DFT results

IrIn31Sb32 in Cm
functional: r2SCAN
energy of formation: -0.22 eV/atom

Ba2IrTaO6 in No. 225
functional: r2SCAN
energy of formation: -2.67 eV/atom

GaAl12 in No. 2
functional: r2SCAN
energy of formation: 0.01 eV/atom

Sc3Hf5N8 in No. 166
functional: r2SCAN
energy of formation: -2.08 eV/atom